Simulation summary

N4Si3 [P31c], α-Si3N4-type structure, in shear on (0001) along [11-20], other stresses relaxed by r²SCAN (remark: the indices depend on the axes' setting, which may be turned 180° about c from the usual one) → length of the most stretched Si–N bond at 17.5% shear strain 1.811 angstrom, length of the most stretched Si–N bond at 21% shear strain 1.835 angstrom, length of the most stretched Si–N bond at 24.5% shear strain 1.862 angstrom, length of the most stretched Si–N bond at 28% shear strain 1.902 angstrom, length of the most stretched Si–N bond at 31.5% shear strain 1.962 angstrom, length of the most stretched Si–N bond at 35% shear strain 2.113 angstrom